Within PBEsol, magnesium aluminate spinel (uniaxial strain ε = +1.6% along [110]) is found to have an energy relative to the unstrained cell of 1.839 meV/atom and a uniaxial stress, positive in tension of 4.028 GPa.

δ-AuSn (+2.4% isotropic strain within the (0001) plane) was studied in HSE06 (remark: doubtful), where its energy relative to the unstrained cell equals 10.77 meV/atom.

Within WC, CaHOF in R3m (-0.8% biaxial strain in the (0001) plane) is found to have an energy relative to the unstrained cell of 0.742 meV/atom and a mean in-plane stress, positive in tension of -1.050 GPa.

LiCdPTe4 in I-4 (-0.8% uniaxial strain along [110]) was studied in LDA, where its energy relative to the unstrained cell equals 0.091 meV/atom and its uniaxial stress, positive in tension equals -0.110 GPa.

ceria (CeO2) in Fm-3m (-2.4% biaxial strain in the (001) plane) was studied in r2SCAN, where its energy relative to the unstrained cell equals 21.53 meV/atom and its mean in-plane stress, positive in tension equals -10.45 GPa.

RuRhPtAl3 in Amm2, no. 38 (+1.5% isotropic strain within the (001) plane) was studied in PET-OMAD-S (machine-learned potential), where its energy relative to the unstrained cell equals 6.053 meV/atom and its mean in-plane stress, positive in tension equals 4.678 GPa.

Within vdW-DF-cx, SrZn2F6 in C2/m, no. 12 (+2.4% biaxial strain in (001), no Poisson relaxation) is found to have an energy relative to the unstrained cell of 7.389 meV/atom and a mean in-plane stress, positive in tension of 3.280 GPa.

Within r2SCAN+D3(BJ), ZrSn2S5Se in P3m1, no. 156 (+1.6% biaxial strain in (0001), no Poisson relaxation) is found to have an energy relative to the unstrained cell of 6.004 meV/atom and a mean in-plane stress, positive in tension of 2.476 GPa.

rocksalt barium oxide (+2.4% biaxial strain in (001), no Poisson relaxation) was studied in r2SCAN, where its energy relative to the unstrained cell equals 12.59 meV/atom and its mean in-plane stress, positive in tension equals 3.661 GPa.

Ni2B in I4/mcm (-1.2% uniaxial strain along [001]) was studied in PET-OMAD-S (machine-learned potential), where its energy relative to the unstrained cell equals 1.073 meV/atom and its uniaxial stress, positive in tension equals -3.382 GPa.

Mg2Zn2S3Se in Pm (+1.6% uniaxial strain along [010]) was studied in PBEsol+D3(BJ), where its energy relative to the unstrained cell equals 1.036 meV/atom and its uniaxial stress, positive in tension equals 0.993 GPa.

Ca3MgO4 in Cmmm (-0.8% uniaxial strain along [001]) was studied in r2SCAN, where its energy relative to the unstrained cell equals 0.506 meV/atom and its uniaxial stress, positive in tension equals -1.603 GPa.

InAl2P2As in I-4m2, no. 119 (uniaxial strain ε = -1.2% along [110]) was studied in PET-OMAD-S (machine-learned potential), where its energy relative to the unstrained cell equals 0.602 meV/atom and its uniaxial stress, positive in tension equals -0.699 GPa.

PbSnSSe in P2/m (-0.5% uniaxial strain along [100]) was studied in r2SCAN, where its energy relative to the unstrained cell equals 0.100 meV/atom and its uniaxial stress, positive in tension equals -0.240 GPa.

α-Zn2V2O7 in C2/c (-1.5% uniaxial strain along [001], other dimensions held) was studied in PBEsol, where its energy relative to the unstrained cell equals 1.375 meV/atom and its uniaxial stress, positive in tension equals -2.197 GPa.

Mg2Cd3S3Se2 in R3m, no. 160 (+3% isotropic strain within the (0001) plane) was studied in BLYP, where its energy relative to the unstrained cell equals 13.55 meV/atom and its mean in-plane stress, positive in tension equals 2.585 GPa.

Li2RaGeSe4 in I-42m, no. 121 (-0.8% isotropic strain within the (001) plane) was studied in r2SCAN, where its energy relative to the unstrained cell equals 0.703 meV/atom and its mean in-plane stress, positive in tension equals -0.525 GPa.

Within PBEsol, YAlF6 in Fm-3m (-1.5% biaxial strain in the (001) plane) is found to have an energy relative to the unstrained cell of 6.251 meV/atom and a mean in-plane stress, positive in tension of -4.387 GPa.

Within BLYP, Mg2CdZnO4 in P4mm (-1.5% biaxial strain in the (001) plane) (remark: doubtful: it relaxed to a cell whose proportions differ from the given one's by over 8%) is found to have an energy relative to the unstrained cell of 0.318 meV/atom and a mean in-plane stress, positive in tension of -0.097 GPa.

Within rVV10, SiGeCl4 in Pmn21 (+3% biaxial strain in the (100) plane, other dimensions held) is found to have an energy relative to the unstrained cell of 3.199 meV/atom and a mean in-plane stress, positive in tension of 0.539 GPa.

stannite copper cadmium germanium selenide in I-42m, no. 121 (uniaxial strain ε = +0.8% along [100]) was studied in PET-OMat-S+D3(BJ) (machine-learned potential), where its energy relative to the unstrained cell equals 0.169 meV/atom and its uniaxial stress, positive in tension equals 0.283 GPa.

Within PBEsol, rhombohedral LaAlO3 in R-3c (+0.75% shear strain between [1-100] and [11-20]) (remark: doubtful: the cell may not be fully relaxed) is found to have an energy relative to the unstrained cell of 0.172 meV/atom and a shear stress of 0.807 GPa.

Within optB88-vdW, In2Ga3P2As3 in Imm2, no. 44 (+2% biaxial strain in (001), no Poisson relaxation) is found to have an energy relative to the unstrained cell of 7.856 meV/atom and a mean in-plane stress, positive in tension of 2.395 GPa.

Within PET-OMat-S (machine-learned potential), Ni2Cu2Al in I4/mmm, no. 139 (-2% isotropic strain within the (001) plane) is found to have an energy relative to the unstrained cell of 0.042 meV/atom and a mean in-plane stress, positive in tension of -0.060 GPa.

B4N3As in P3m1 (+2.4% biaxial strain in the (0001) plane, other dimensions held) was studied in PET-MAD-S 1.6 (machine-learned potential), where its energy relative to the unstrained cell equals 13.35 meV/atom and its mean in-plane stress, positive in tension equals 11.58 GPa.

Ge3N4 in P31c (+1.2% uniaxial strain along [11-20]) was studied in PBEsol, where its energy relative to the unstrained cell equals 1.312 meV/atom and its uniaxial stress, positive in tension equals 2.822 GPa.

β-silicon nitride (uniaxial strain ε = -2% along [0001]) was studied in GFN1-xTB (tight binding), where its energy relative to the unstrained cell equals 4.733 meV/atom and its uniaxial stress, positive in tension equals -6.722 GPa.

CdZn4Se4Te in R3m, no. 160 (+1.6% biaxial strain in (11-20), no Poisson relaxation) was studied in SevenNet-l3i5 (machine-learned potential), where its energy relative to the unstrained cell equals 4.765 meV/atom and its mean in-plane stress, positive in tension equals 1.778 GPa.

Within bond-order (force field), Cd3ZnTe4 in Amm2 (+1.5% uniaxial strain along [100]) is found to have an energy relative to the unstrained cell of 1.029 meV/atom and a uniaxial stress, positive in tension of 0.686 GPa.

γ-magnesium orthosilicate (uniaxial strain ε = +3% along [111]) was studied in PBEsol+D3(BJ), where its energy relative to the unstrained cell equals 8.083 meV/atom and its uniaxial stress, positive in tension equals 9.283 GPa.

Ti2CSi in P63/mmc (+0.5% biaxial strain in the (0001) plane) was studied in mBEEF, where its energy relative to the unstrained cell equals 0.523 meV/atom and its mean in-plane stress, positive in tension equals 1.660 GPa.

Within PBEsol, InAl2BN4 in P-42m, no. 111 (+2% isotropic strain within the (001) plane) is found to have an energy relative to the unstrained cell of 7.630 meV/atom and a mean in-plane stress, positive in tension of 6.000 GPa.